Crystal  Space group  System  Theory  Remark  Result
SrZrO3  Pnma  -  MS0  -  electron effective mass 0.69 mₑ
CaY5Ru4  P4/mmm  (110) surface, 9.6 Å film  DFT-HSE06  -  theoretical energy band gap 0.00 eV
Hf₄AuZn₃  Pmm2  neutral hafnium vacancy defect (v_Hf) (next to 4 Au, 6 Hf and 3 Zn), supercell of 32 atoms  DFT-PBEsol  -  DOS within ~0.4 eV of E_F 0.883 states/eV per atom
Pd₃PtGe₂  C2/c  -  DFT-HSE06  doubtful: it includes the strain energy of another functional's geometry  E_form -0.66 eV atom⁻¹
PtAs  P-3m1  neutral platinum vacancy defect (v_Pt), supercell of 36 atoms  DFT-r2SCAN  -  DOS within ~0.4 eV of E_F 0.403 states/eV per atom
RhCo6Pt  P4/mmm  neutral Co vacancy (next to 8 Co, 2 Pt and 2 Rh), 32-atom cell  DFT-r2SCAN  -  DOS within ~0.4 eV of E_F 0.792 states/eV per atom; spin polarization ratio near the Fermi energy -66.34 %; total magnetization of the cell 51.31 μB; maximum site-projected spin moment 2.144 μB
In₃Ga₄As₂Sb₅  P1  neutral arsenic vacancy defect (v_As) (next to 3 Ga and 1 In), 28-site supercell, all Δμ = 0 relative to the elemental phases  TM  doubtful: it includes the strain energy of another functional's geometry  formation energy 2.33 eV
KNO2  P21/c  (010) surface, 4.8 Å film  DFT-HSE06  -  theoretical energy band gap 4.73 eV
YRh₂B₂C  I4/mmm  -  r2SCAN+SOC  -  atomic volume 12.2 Å³ per atom
Mg₅AgZn₂  Fmmm  aluminum substitutional on zinc (Al_Zn), on 1 of 8 sublattice sites  DFT-HSE06  -  DOS within ~0.4 eV of E_F 0.290 states/eV per atom
MoSeTe  P6₃mc  freestanding sheet, 2-layer-thick film  DFT-HSE06  -  theoretical energy band gap 1.07 eV
Ta₈VCr₃Fe₄  P4/mmm  -  DFT-r2SCAN  -  atomic volume 14.6 Å³ per atom
Ba₂OsInO₆  Fm-3m  -  DFT-r2SCAN  not the ground state  theoretical maximum gap around the Fermi energy 1.034 eV; theoretical highest occupied to lowest unoccupied eigenvalue gap 1.034 eV
SrLaAgSTe₂  Cmcm  (010) surface plane, film thickness 7.2 Å  DFT-HSE06  -  theoretical energy band gap 1.91 eV
zinc blende MgTe  -  chlorine substitutional on tellurium (Cl_Te), on 1 of 16 sublattice sites  DFT-PBEsol  -  substitutional energy 0.52 eV
Ti₅WCo₄  P4/mmm  (110) surface plane, film thickness 4.3 Å  SevenNet-l3i5 (machine-learned potential)  -  surface formation energy 1.73 J/m^2